First-principles data

* Bi4TeSe2 (space group C2/m): PET-OMAD-S+D3(BJ) (machine-learned potential) (remark: doubtful) ΔE_mix vs. R3̄m Bi₄Te₃ and R3̄m Bi₄Se₃ 12.98 meV per atom